Calculated properties

| Compound | System | Theory | Remark | Initial-state Bader charge of Mo (no core hole) [e] | QTAIM charge of Mo in the presence of the core hole, including the hole's charge [e] |
|---|---|---|---|---|---|
| 0.5 ML O(3-fold hollow)/Mo(110)-(2×1) | surface Mo atom (bonded to O and 10 Mo, and to N of the adsorbate; 0.9 Å below the adsorbate-free surface's top heavy atom) beside the adsorbed product of the step SiH3(NiPr2) → SiH3* + NiPr2*, coverage = 0.89/nm2 | r2SCAN on r2SCAN+rVV10 geometries | the product may have lower forms | 0.68 | 0.24 |